DFT results

According to GGA-PBEsol, ordered InP$_{0.2}$Sb$_{0.8}$ (Cmmm, #65) (at 1 GPa) has a D(E) averaged from about 0.2 eV below to about 0.2 eV above E$_{F}$ of 0.472 states/eV per atom.
At the N12 level, Ti2InC (R3m) shows a D(E) averaged from about 0.2 eV below to about 0.2 eV above E$_{F}$ of 0.364 states/eV per atom and a mean Fermi speed of 3.905 10⁵ m/s.
According to GGA-PBEsol, CoPt4Ni2Cu (P4mm) has a D(E) averaged from about 0.2 eV below to about 0.2 eV above E$_{F}$ of 1.155 states/eV per atom, a spin polarisation of the electronic states near the Fermi level of -45.15 %, an arithmetic mean of the Voigt and Reuss shear moduli of 103.3 GPa, a Hill-averaged Young's modulus of 271.9 GPa, a second-order elastic constant C$_{11}$ of 420.0 GPa and a second-order elastic constant C$_{12}$ of 142.2 GPa.
At the TM level, URuGa5 (P4/mmm) (remark: not the ground state) shows a D(E) averaged from about 0.2 eV below to about 0.2 eV above E$_{F}$ of 0.752 states/eV per atom, a spin polarisation of the electronic states near the Fermi level of 18.05 % and a maximum site-projected spin moment of 1.721 μB.
According to HSE, SrLaSn$_{4}$ (P2/m, #10) (remark: doubtful) has a D(E) averaged from about 0.2 eV below to about 0.2 eV above E$_{F}$ of 0.383 states/eV per atom.
According to rMS-RPBEl, Pt$_{5}$NiPdSi$_{2}$ (I$\bar{4}$m2, #119) (+1% biaxial strain in the (001) plane, other dimensions held) has a D(E) averaged from about 0.2 eV below to about 0.2 eV above E$_{F}$ of 0.693 states/eV per atom.
According to r2SCAN+SOC, AlB2-type BaGa$_{2}$ (P6/mmm, #191) has a D(E) averaged from about 0.2 eV below to about 0.2 eV above E$_{F}$ of 0.566 states/eV per atom.
At the LDA (VWN) level, AuCu (Pm$\bar{3}$m, #221) (+1.2% biaxial strain in the (001) plane) shows a D(E) averaged from about 0.2 eV below to about 0.2 eV above E$_{F}$ of 0.307 states/eV per atom and a mean Fermi speed of 10.67 10⁵ m/s.
According to r²SCAN, Co$_{2}$IrNi$_{3}$Ga$_{2}$ (P$\bar{4}$m2, #115) (-0.75% biaxial strain in the (001) plane) has a D(E) averaged from about 0.2 eV below to about 0.2 eV above E$_{F}$ of 0.542 states/eV per atom, a spin polarisation of the electronic states near the Fermi level of -43.34 %, a maximum site-projected spin moment of 1.750 μB, an E(ε) − E(0) of 0.669 meV per atom and an avg. in-plane stress (+ = tension) of -1.429 GPa.
According to HISS, CoNi$_{3}$Cu$_{4}$ (Cmm2, #35) has a D(E) averaged from about 0.2 eV below to about 0.2 eV above E$_{F}$ of 0.257 states/eV per atom, a spin polarisation of the electronic states near the Fermi level of -13.06 % and a maximum site-projected spin moment of 2.061 μB.
At the GGA-PBEsol level, beta-USi$_{2}$ (P6/mmm, #191) (+3% biaxial strain in the (10-10) plane) shows a D(E) averaged from about 0.2 eV below to about 0.2 eV above E$_{F}$ of 1.827 states/eV per atom, a mean Fermi speed of 1.704 10⁵ m/s, a spin polarisation of the electronic states near the Fermi level of 47.05 %, a maximum site-projected spin moment of 1.376 μB, an E(ε) − E(0) of 16.16 meV per atom and an avg. in-plane stress (+ = tension) of 5.000 GPa.
At the GGA-PBEsol level, MgHg$_{8}$ (I4/mmm, #139) shows a D(E) averaged from about 0.2 eV below to about 0.2 eV above E$_{F}$ of 0.329 states/eV per atom.
According to LDA, La$_{2}$HfScGa$_{4}$ (P4/mmm, #123) has a D(E) averaged from about 0.2 eV below to about 0.2 eV above E$_{F}$ of 0.685 states/eV per atom.
At the LDA level, NbMoN2 (P-6m2) shows a D(E) averaged from about 0.2 eV below to about 0.2 eV above E$_{F}$ of 0.453 states/eV per atom and a mean Fermi speed of 4.847 10⁵ m/s.
At the LDA level, NiRu6Al (P4/mmm) (on the lattice of NiCu6Al) shows a D(E) averaged from about 0.2 eV below to about 0.2 eV above E$_{F}$ of 1.094 states/eV per atom.
According to r²SCAN, A15 Ta$_{3}$Sn has a D(E) averaged from about 0.2 eV below to about 0.2 eV above E$_{F}$ of 1.095 states/eV per atom.
At the r²SCAN level, Te (Pm$\bar{3}$m, #221) (at 1.5 GPa) shows a D(E) averaged from about 0.2 eV below to about 0.2 eV above E$_{F}$ of 0.523 states/eV per atom and a mean Fermi speed of 16.63 10⁵ m/s.
According to r²SCAN, Zr$_{2}$CoNi (Amm2, #38) (-2% uniaxial strain along [001]) has a D(E) averaged from about 0.2 eV below to about 0.2 eV above E$_{F}$ of 0.826 states/eV per atom, a mean Fermi speed of 3.096 10⁵ m/s, an E(ε) − E(0) of 1.487 meV per atom and a uniaxial stress σ (positive in tension) of -1.379 GPa.
At the GGA-PBEsol level, CdTi$_{2}$C (R$\bar{3}$m, #166) (on the lattice of MgTi2C) shows a D(E) averaged from about 0.2 eV below to about 0.2 eV above E$_{F}$ of 0.498 states/eV per atom and a mean Fermi speed of 3.104 10⁵ m/s.
At the r2SCAN-L level, HfMoCN (P3m1) shows a D(E) averaged from about 0.2 eV below to about 0.2 eV above E$_{F}$ of 0.381 states/eV per atom.
At the HSE level, YCu$_{2}$Sn$_{2}$ (P4/nmm, #129) (+1% biaxial strain in the (001) plane) (remark: doubtful) shows a D(E) averaged from about 0.2 eV below to about 0.2 eV above E$_{F}$ of 0.255 states/eV per atom.
At the TASK level, Ru$_{2}$B$_{3}$ (P6$_{3}$/mmc, #194) shows a D(E) averaged from about 0.2 eV below to about 0.2 eV above E$_{F}$ of 0.170 states/eV per atom.
At the r²SCAN level, EuCa6 (R-3) (remark: doubtful: the average over energy may be far from the value at the Fermi level itself, and can even change the other way) shows a D(E) averaged from about 0.2 eV below to about 0.2 eV above E$_{F}$ of 1.169 states/eV per atom.
At the GGA-PBEsol level, Zr$_{3}$Co$_{2}$Cu$_{3}$ (P$\bar{6}$2m, #189) (-1.5% uniaxial strain along [0001]) shows a D(E) averaged from about 0.2 eV below to about 0.2 eV above E$_{F}$ of 0.906 states/eV per atom, an E(ε) − E(0) of 0.509 meV per atom and a uniaxial stress σ (positive in tension) of -1.001 GPa.
At the r²SCAN level, Cu4LiAl (C2/m) (+1% uniaxial strain along [001]) shows a D(E) averaged from about 0.2 eV below to about 0.2 eV above E$_{F}$ of 0.281 states/eV per atom, an E(ε) − E(0) of 0.371 meV per atom and a uniaxial stress σ (positive in tension) of 0.930 GPa.
According to r²SCAN, MnFeCo$_{2}$Ni (Fmm2, #42) (+2.4% biaxial strain in the (001) plane) has a D(E) averaged from about 0.2 eV below to about 0.2 eV above E$_{F}$ of 0.765 states/eV per atom, a spin polarisation of the electronic states near the Fermi level of -48.86 % and a maximum site-projected spin moment of 3.001 μB.
At the r2SCAN-L level, Ti2ZnN (P63/mmc) (+2.25% shear strain between [0001] and [11-20]) shows a D(E) averaged from about 0.2 eV below to about 0.2 eV above E$_{F}$ of 0.539 states/eV per atom.
At the r2SCAN+D3(BJ) level, Sb$_{2}$AlNAs$_{2}$ (P$\bar{3}$m1, #164) shows a D(E) averaged from about 0.2 eV below to about 0.2 eV above E$_{F}$ of 0.220 states/eV per atom.
At the r²SCAN level, Cu3AlTe4 (I-42m) shows a D(E) averaged from about 0.2 eV below to about 0.2 eV above E$_{F}$ of 0.608 states/eV per atom.
According to GGA-PBEsol, L12 AuCu$_{3}$ (+1.2% shear strain between [001] and [110]) has a D(E) averaged from about 0.2 eV below to about 0.2 eV above E$_{F}$ of 0.295 states/eV per atom, a mean Fermi speed of 8.483 10⁵ m/s, an E(ε) − E(0) of 0.284 meV per atom and a tangential stress of 0.795 GPa.
According to MGGAC, Nb$_{2}$ZrSeTe$_{5}$ (P3m1, #156) (+2.4% biaxial strain in the (0001) plane, other dimensions held) has a D(E) averaged from about 0.2 eV below to about 0.2 eV above E$_{F}$ of 0.651 states/eV per atom.
In the lab, unstrained CoPt3 (L1_2 ordered, Pm-3m) shows an ordered moment of 1.64 μB (for Co, bulk, chemically ordered, polarized neutron scattering). At the GGA-PBEsol level, L12 CoPt$_{3}$ (+2% biaxial strain in the (110) plane) shows a D(E) averaged from about 0.2 eV below to about 0.2 eV above E$_{F}$ of 1.407 states/eV per atom, a mean Fermi speed of 3.151 10⁵ m/s, a spin polarisation of the electronic states near the Fermi level of -44.09 %, a maximum site-projected spin moment of 2.071 μB, an E(ε) − E(0) of 14.54 meV per atom and an avg. in-plane stress (+ = tension) of 8.833 GPa.